1. one Y atom on suspended single-layer 1H-WS$_2$ containing one W vacancy, adsorbed state, relaxed: r²SCAN+rVV10 (remark: this method missed its lab check) distance from the sheet's mid-plane 2.81 Å
2. Pt adatom on porous free-standing graphene lacking one six-atom ring, with 6 in-plane O atoms taking the place of the rim atoms, at the saddle point for penetration through the sheet: r²SCAN+rVV10 distance from the sheet's mid-plane 1.81 Å, Bader charge of Pt 0.43 e, Hirshfeld moment of Pt 0.00 μB, net spin moment 0 μB, shortest Pt-O distance 1.88 Å, shortest Pt-C distance 1.88 Å
3. Sn single atom on pristine InSe monolayer, free-standing, adsorbed state, relaxed: r²SCAN+rVV10 (remark: this method missed its lab check) distance from the sheet's mid-plane 4.39 Å
4. isolated Al atom on a suspended pristine 1T-PtSe$_2$ monolayer, at the saddle point for penetration through the sheet: r²SCAN+rVV10 distance from the sheet's mid-plane 0.07 Å, Bader charge of Al 2.26 e, Hirshfeld moment of Al 0.02 μB, net spin moment 1 μB, shortest Al-Pt distance 2.28 Å, shortest Al-Se distance 2.36 Å
5. one Li atom on free-standing monolayer 1H-MoS2 with Re in place of one Mo, where it lands: r²SCAN+rVV10 (remark: this method missed its lab check) distance from the sheet's mid-plane 3.01 Å
6. one Co atom on free-standing pristine monolayer 1T-HfSe2, where it lands: r²SCAN+rVV10 (remark: this method missed its lab check) distance from the sheet's mid-plane 1.91 Å
7. Y single atom on pristine GaS monolayer, free-standing, adsorbed state, relaxed: r²SCAN+rVV10 (remark: this method missed its lab check) distance from the sheet's mid-plane 3.91 Å
8. one Cu atom on a free-standing 1H-WS$_2$ sheet missing one complete WS_6 trigonal prism, at the lowest-energy site: r²SCAN+rVV10 distance from the sheet's mid-plane 0.00 Å, Bader charge of Cu -0.06 e, Hirshfeld moment of Cu 0.24 μB, net spin moment 5 μB, shortest Cu-W distance 2.99 Å
9. isolated Pd atom on a suspended pristine 1T-PtSe$_2$ monolayer, adsorbed state, relaxed: r²SCAN+rVV10 (remark: this method missed its lab check) distance from the sheet's mid-plane 2.78 Å
10. lone ruthenium adatom on suspended monolayer graphene with a carbon monovacancy, at the saddle point for penetration through the sheet: r²SCAN+rVV10 distance from the sheet's mid-plane 0.26 Å, Bader charge of Ru 0.66 e, shortest Ru-C distance 1.77 Å, deformation energy of the sheet 2.53 eV
11. Zn adatom on free-standing h-BN monolayer containing a four-atom nanopore (one N and its three nearest neighbours) with one H attached to each of its 6 rim atoms, adsorbed state, relaxed: r²SCAN+rVV10 (remark: this method missed its lab check) distance from the sheet's mid-plane 3.02 Å
12. one Ni atom on free-standing pristine monolayer 1T-HfSe2, at the transition state for passing through: r²SCAN+rVV10 distance from the sheet's mid-plane 0.15 Å, Bader charge of Ni -0.25 e, Hirshfeld moment of Ni 0.00 μB, net spin moment 0 μB, shortest Ni-Se distance 2.18 Å, shortest Ni-Hf distance 2.41 Å
13. isolated V atom on a suspended pristine 1T-HfSe$_2$ monolayer, at the saddle point for penetration through the sheet: r²SCAN+rVV10 distance from the sheet's mid-plane 0.42 Å, Bader charge of V 0.92 e, Hirshfeld moment of V 1.58 μB, net spin moment 1 μB, shortest V-Se distance 2.38 Å, shortest V-Hf distance 2.62 Å
14. one Na atom on suspended single-layer 1H-MoSe$_2$ containing one Mo vacancy, at the saddle point for penetration through the sheet: r²SCAN+rVV10 distance from the sheet's mid-plane 1.87 Å, Bader charge of Na 0.82 e, Hirshfeld moment of Na 0.00 μB, net spin moment 1 μB, shortest Na-Se distance 2.51 Å, deformation energy of the sheet 1.38 eV
15. single Ag atom on unsupported pristine trigonal-prismatic (1H) monolayer MoS$_2$ at 2% equibiaxial tensile strain, adsorbed state, relaxed: r²SCAN+rVV10 (remark: this method missed its lab check) distance from the sheet's mid-plane 3.29 Å
16. single Sn atom on free-standing graphene with a three-atom vacancy, at the saddle point for penetration through the sheet: r²SCAN+rVV10 distance from the sheet's mid-plane 0.01 Å, Bader charge of Sn 1.62 e, Hirshfeld moment of Sn 0.00 μB, net spin moment 0 μB, shortest Sn-C distance 2.03 Å, deformation energy of the sheet 3.48 eV